The niobium self-interstitial in cubic triniobium aluminide (Pm-3n) (displacing one Al atom from its lattice site) was studied in RPBE + defect scattering theory (remark: not checked against measurements; the lattice has imaginary phonons in one or more functionals; may not be converged with the cell's size; less reliable, as a host atom has left its site; may depend on the cell's size), where its dilute-limit defect resistivity per at.% equals 70.6 μΩ cm per at.%.
An interstitial boron atom in hexagonal ruthenium (P6$_{3}$/mmc) was studied in PBEsol + defect scattering theory, where its isotropic average of the dilute-limit defect resistivity per at.% equals 2.65 μΩ cm per at.%.
Within LAK + defect scattering theory, the silicon self-interstitial in orthorhombic hafnium monosilicide (Pnma) (remark: not checked against measurements; only the initial slope, as a whole at.% may add far less; spin-orbit coupling would change it) is found to have an isotropic average of the dilute-limit defect resistivity per at.% of 93.7 μΩ cm per at.%.
An interstitial oxygen atom in hexagonal Al$_{5}$W (P6$_{3}$22) was studied in LAK + defect scattering theory (remark: not checked against measurements; only the initial slope, as a whole at.% may add far less), where its isotropic average of the dilute-limit defect resistivity per at.% equals 9.44 μΩ cm per at.%.
Within r²SCAN + defect scattering theory, substitutional tungsten on the copper site in monoclinic CuAl (C2/m) (Cu sublattice 4i, first neighbor Al, first-neighbor distance 2.49 Å, cell choice β = 125°) (remark: not checked against measurements) is found to have an isotropic average of the dilute-limit defect resistivity per at.% of 40.5 μΩ cm per at.%, a residual resistivity increase per at.% of defects along [100], dilute limit of 48.6 μΩ cm per at.%, a Δρ$_{0}$,b/c in the dilute limit of 31.4 μΩ cm per at.% and an out-of-plane (c-axis) residual resistivity per at.%, dilute limit of 39.2 μΩ cm per at.%.
Within RPBE + defect scattering theory, an interstitial boron atom in orthorhombic zirconium disilicide (Cmcm) (remark: not checked against measurements) is found to have an isotropic average of the dilute-limit defect resistivity per at.% of 33.9 μΩ cm per at.%.
An interstitial boron atom in tetragonal copper dialuminide (I4/mcm) was studied in RPBE + defect scattering theory (remark: not checked against measurements), where its isotropic average of the dilute-limit defect resistivity per at.% equals 5.42 μΩ cm per at.%.
Within PBEsol + defect scattering theory, V on Al's site in RuAl (Pm-3m) (remark: not checked against measurements) is found to have a dilute-limit defect resistivity per at.% of 3.84 μΩ cm per at.%.